DFT results

* amorphous InGaZnO4 of low density (4.75 g/cm³), O atom (bonded to 2 In and 2 Zn; 3.16 Å from the defect) at interstitial H (charge -1; as H on metal; nearest metals Zn at 1.7 Å, In at 1.8 Å, Zn at 2.9 Å, In at 3.2 Å and Ga at 3.3 Å): HSE06 on r²SCAN geometries (remark: such values missed their lab check; a learned potential made the glass; usually not the lowest form at this charge) ¹⁷O quadrupole coupling constant (C_Q) 1.65 MHz
* amorphous Ga-Zn oxide (Ga:Zn = 1:1), O atom (bonded to 1 Ga and 3 Zn; 3.98 Å from the defect) at interstitial H (charge -1; as a hydroxyl; nearest metals Ga at 2.4 Å, Ga at 2.5 Å, Zn at 2.5 Å, Ga at 2.7 Å and Ga at 2.9 Å): LAK on r²SCAN geometries (remark: such values missed their lab check; a learned potential made the glass; metals trap two of the electrons, and in HSE06 such forms are almost never as stable as charge +1; includes a lasting rearrangement of the glass) ¹⁷O quadrupole coupling constant (C_Q) 2.10 MHz
* amorphous In-Ga-Zn oxide (In:Ga:Zn = 1:3:2), O atom (bonded to 1 In, 1 Ga and 1 Zn; 2.99 Å from the defect) at an O vacancy (charge 0; the missing O was bonded to 1 In, 1 Ga and 2 Zn; nearest metals Ga at 1.5 Å, Zn at 1.5 Å, Zn at 2.3 Å, In at 2.7 Å and Ga at 3.4 Å): r2SCAN (remark: such values missed their lab check; a learned potential made the glass) ¹⁷O quadrupole coupling constant (C_Q) 6.12 MHz, asymmetry parameter of the nuclear quadrupole interaction 0.18
* amorphous oxide of Ga and Zn in the atomic ratio 1:2, O atom (bonded to 2 Ga and 1 Zn; 2.72 Å from the defect) at an O vacancy holding two H (charge +2; as one H on metal and a hydroxyl; the missing O was bonded to 1 Ga and 3 Zn; nearest metals Ga at 1.9 Å, Zn at 1.9 Å, Zn at 2.1 Å, Zn at 2.8 Å and Zn at 3.3 Å): LAK on r²SCAN geometries (remark: such values missed their lab check; a learned potential made the glass) ¹⁷O quadrupole coupling constant (C_Q) 4.55 MHz
* amorphous InGaZnO_x (In/Ga/Zn molar ratio 3/1/2), O atom (of a hydroxyl; neighbours Zn at 2.01 Å (which has 6 O), In at 2.18 Å (5 O), In at 2.36 Å (6 O); H at 0.967 Å; 0.97 Å from the defect) at interstitial H (charge +1; as a hydroxyl; nearest metals Zn at 2.4 Å, In at 2.5 Å, Ga at 2.6 Å, Ga at 2.9 Å and In at 2.9 Å): r2SCAN (remark: such values missed their lab check; a learned potential made the glass; includes a lasting rearrangement of the glass) ¹⁷O quadrupole coupling constant (C_Q) -6.36 MHz, asymmetry parameter of the nuclear quadrupole interaction 0.68
* amorphous InGaZnO_x (In/Ga/Zn molar ratio 2/1/2), O atom (bonded to 2 In, 1 Ga and 1 Zn; 3.04 Å from the defect) at interstitial H (charge -1; as a hydroxyl; nearest metals Zn at 2.4 Å, In at 2.5 Å, Zn at 2.7 Å, Zn at 2.7 Å and In at 2.9 Å): HSE06 on r²SCAN geometries (remark: such values missed their lab check; a learned potential made the glass; metals trap two of the electrons, and in HSE06 such forms are almost never as stable as charge +1; includes a lasting rearrangement of the glass) ¹⁷O quadrupole coupling constant (C_Q) -1.86 MHz
* amorphous InGaZnO_x (In/Ga/Zn molar ratio 2/1/3), O atom (bonded to 1 In, 1 Ga and 1 Zn; 3.29 Å from the defect) at an O vacancy holding one H (charge -1; as H on metal; the missing O was bonded to 2 In, 1 Ga and 1 Zn; nearest metals In at 2.1 Å, Zn at 2.1 Å, Ga at 2.1 Å, In at 2.2 Å and Zn at 3.3 Å): r2SCAN (remark: such values missed their lab check; a learned potential made the glass; metals trap two of the electrons, and in HSE06 such forms are almost never as stable as charge +1; includes a lasting rearrangement of the glass) ¹⁷O quadrupole coupling constant (C_Q) 5.09 MHz, asymmetry parameter of the nuclear quadrupole interaction 0.86
* amorphous InGaZnO_x (In/Ga/Zn molar ratio 2/1/1), O atom (bonded to 2 In, 1 Ga and 1 Zn at 1.83 to 2.27 Å), quenched structure 3, no defects: LAK on r²SCAN geometries (remark: such values missed their lab check; a learned potential made the glass) ¹⁷O quadrupole coupling constant (C_Q) 2.19 MHz
* amorphous InGaZnO_x (In/Ga/Zn molar ratio 1/3/6), O atom (bonded to 1 In, 1 Ga and 2 Zn; to 1 Ga and 2 Zn without the defect; 3.04 Å from the defect) at an O vacancy (charge 0; the missing O was bonded to 1 In and 2 Zn; nearest metals Zn at 1.6 Å, Zn at 1.7 Å, In at 1.9 Å, Zn at 3.0 Å and Zn at 3.0 Å): HSE06 on r²SCAN geometries (remark: such values missed their lab check; a learned potential made the glass) ¹⁷O quadrupole coupling constant (C_Q) -2.49 MHz
* amorphous oxide of Ga and Zn in the atomic ratio 2:1, O atom (bonded to 3 Ga at 1.84 to 1.99 Å), quenched structure 1, no defects: LAK on r²SCAN geometries (remark: such values missed their lab check; a learned potential made the glass) ¹⁷O quadrupole coupling constant (C_Q) 6.28 MHz
* amorphous InGaZnO_x (In/Ga/Zn molar ratio 4/2/3), O atom (bonded to 3 In; 2.61 Å from the defect) at an O vacancy holding two H (charge +2; as one H on metal and a hydroxyl; the missing O was bonded to 2 In and 2 Ga; nearest metals Ga at 1.8 Å, Ga at 2.2 Å, In at 2.4 Å, In at 2.5 Å and Zn at 3.5 Å): r2SCAN (remark: such values missed their lab check; a learned potential made the glass) ¹⁷O quadrupole coupling constant (C_Q) 5.40 MHz, asymmetry parameter of the nuclear quadrupole interaction 0.20
* amorphous In-Ga-Zn oxide (In:Ga:Zn = 5:1:3), O atom (bonded to 2 In and 1 Ga; 3.85 Å from the defect) at interstitial H (charge -1; as H on metal; nearest metals In at 1.8 Å, Ga at 2.0 Å, Ga at 2.6 Å, Zn at 2.8 Å and In at 3.4 Å): LAK on r²SCAN geometries (remark: such values missed their lab check; a learned potential made the glass; usually not the lowest form at this charge) ¹⁷O quadrupole coupling constant (C_Q) 4.95 MHz
* amorphous InGaZnO_x (In/Ga/Zn molar ratio 1/2/1), O atom (bonded to 1 In and 3 Ga at 1.87 to 2.18 Å), quenched structure 2, no defects: r2SCAN (remark: such values missed their lab check; a learned potential made the glass) ¹⁷O quadrupole coupling constant (C_Q) -3.22 MHz, asymmetry parameter of the nuclear quadrupole interaction 0.24
* amorphous InGaZnO_x (In/Ga/Zn molar ratio 1/1/2), O atom (bonded to 3 In and 1 Zn; 2.89 Å from the defect) at an O vacancy (charge 0; the missing O was bonded to 2 In and 2 Zn; nearest metals Zn at 1.7 Å, In at 1.7 Å, In at 2.3 Å, Zn at 3.0 Å and Ga at 3.5 Å): r2SCAN (remark: such values missed their lab check; a learned potential made the glass; the structure isn't a minimum in HSE06) ¹⁷O quadrupole coupling constant (C_Q) 1.36 MHz, asymmetry parameter of the nuclear quadrupole interaction 0.61
* amorphous In-Ga-Zn oxide (In:Ga:Zn = 3:2:1), O atom (bonded to 4 In; 3.59 Å from the defect) at interstitial H (charge -1; as a hydroxyl; nearest metals Ga at 2.4 Å, In at 2.8 Å, In at 2.9 Å, In at 3.1 Å and Ga at 3.1 Å): LAK on r²SCAN geometries (remark: such values missed their lab check; a learned potential made the glass; metals trap two of the electrons, and in HSE06 such forms are almost never as stable as charge +1; includes a lasting rearrangement of the glass) ¹⁷O quadrupole coupling constant (C_Q) 4.21 MHz
* amorphous oxide of In and Ga in the atomic ratio 2:1, O atom (bonded to 2 In and 1 Ga; 2.65 Å from the defect) at an O vacancy holding one H (charge +1; as H on metal; the missing O was bonded to 3 In and 1 Ga; nearest metals In at 2.1 Å, Ga at 2.1 Å, In at 2.4 Å, In at 2.6 Å and In at 3.3 Å): r2SCAN (remark: such values missed their lab check; a learned potential made the glass) ¹⁷O quadrupole coupling constant (C_Q) 3.58 MHz, asymmetry parameter of the nuclear quadrupole interaction 0.41
* amorphous InGaZnO_x (In/Ga/Zn molar ratio 2/2/1), O atom (bonded to 2 In and 1 Zn; 3.21 Å from the defect) at interstitial H (charge +1; as a hydroxyl; nearest metals Zn at 2.5 Å, Zn at 2.7 Å, Ga at 2.8 Å, In at 2.8 Å and In at 2.9 Å): r2SCAN (remark: such values missed their lab check; a learned potential made the glass) ¹⁷O quadrupole coupling constant (C_Q) 5.64 MHz, asymmetry parameter of the nuclear quadrupole interaction 0.31
* amorphous InGaZnO_x (In/Ga/Zn molar ratio 3/1/1), O atom (bonded to 3 In and 1 Zn; 2.56 Å from the defect) at interstitial H (charge -1; as a hydroxyl; nearest metals In at 2.5 Å, Zn at 2.7 Å, In at 2.7 Å, In at 2.8 Å and In at 3.1 Å): r2SCAN (remark: such values missed their lab check; a learned potential made the glass; it may ionize in a larger cell; metals trap two of the electrons, and in HSE06 such forms are almost never as stable as charge +1; includes a lasting rearrangement of the glass) ¹⁷O quadrupole coupling constant (C_Q) 2.10 MHz, asymmetry parameter of the nuclear quadrupole interaction 0.81
* amorphous In-Zn oxide (In:Zn = 1:2), O atom (bonded to 1 In and 3 Zn; 3.49 Å from the defect) at interstitial H (charge +1; as a hydroxyl; nearest metals Zn at 2.5 Å, Zn at 2.6 Å, In at 2.6 Å, In at 2.6 Å and Zn at 2.8 Å): HSE06 on r²SCAN geometries (remark: such values missed their lab check; a learned potential made the glass) ¹⁷O quadrupole coupling constant (C_Q) -2.06 MHz
* amorphous form of Ga2O3, O atom (bonded to 3 Ga; 3.27 Å from the defect) at interstitial H (charge +1; as a hydroxyl; nearest metals Ga at 2.4 Å, Ga at 2.4 Å, Ga at 2.7 Å, Ga at 2.7 Å and Ga at 2.7 Å): HSE06 on r²SCAN geometries (remark: such values missed their lab check; a learned potential made the glass) ¹⁷O quadrupole coupling constant (C_Q) 6.27 MHz
* amorphous form of In2O3, O atom (bonded to 4 In at 2.18 to 2.37 Å), quenched structure 4, no defects: LAK on r²SCAN geometries (remark: such values missed their lab check; a learned potential made the glass) ¹⁷O quadrupole coupling constant (C_Q) 3.29 MHz
* amorphous InGaZnO_x (In/Ga/Zn molar ratio 1/1/4), O atom (bonded to 1 In, 1 Ga and 2 Zn; 3.32 Å from the defect) at an O vacancy holding two H (charge +2; as one H on metal and a hydroxyl; the missing O was bonded to 1 In and 3 Zn; nearest metals Zn at 1.9 Å, Zn at 2.0 Å, Zn at 2.4 Å, In at 2.6 Å and Ga at 3.1 Å): HSE06 on r²SCAN geometries (remark: such values missed their lab check; a learned potential made the glass) ¹⁷O quadrupole coupling constant (C_Q) -1.87 MHz
* amorphous oxide of In and Ga in the atomic ratio 1:5, O atom (bonded to 4 Ga at 1.92 to 2.28 Å), quenched structure 2, no defects: HSE06 on r²SCAN geometries (remark: such values missed their lab check; a learned potential made the glass; the sign means little, as η is near 1) ¹⁷O quadrupole coupling constant (C_Q) 1.70 MHz
* amorphous oxide of In and Ga in the atomic ratio 1:1, O atom (bonded to 3 In and 1 Ga; 2.70 Å from the defect) at interstitial H (charge +1; as a hydroxyl; nearest metals Ga at 2.4 Å, In at 2.6 Å, Ga at 2.9 Å, In at 3.0 Å and In at 3.2 Å): HSE06 on r²SCAN geometries (remark: such values missed their lab check; a learned potential made the glass) ¹⁷O quadrupole coupling constant (C_Q) -3.22 MHz
* amorphous In-Ga-Zn oxide (In:Ga:Zn = 1:4:1), O atom (bonded to 1 In and 2 Ga; 3.01 Å from the defect) at an O vacancy (charge 0; the missing O was bonded to 1 In and 2 Ga; nearest metals Ga at 1.3 Å, Ga at 1.7 Å, In at 2.5 Å, Ga at 3.1 Å and Ga at 3.4 Å): LAK on r²SCAN geometries (remark: such values missed their lab check; a learned potential made the glass) ¹⁷O quadrupole coupling constant (C_Q) 4.45 MHz
* amorphous oxide of In and Zn in the atomic ratio 1:3, O atom (bonded to 1 In and 3 Zn; 3.37 Å from the defect) at interstitial H (charge +1; as a hydroxyl; nearest metals Zn at 2.1 Å, Zn at 2.4 Å, In at 2.6 Å, In at 2.7 Å and Zn at 2.7 Å): LAK on r²SCAN geometries (remark: such values missed their lab check; a learned potential made the glass; includes a lasting rearrangement of the glass) ¹⁷O quadrupole coupling constant (C_Q) -2.04 MHz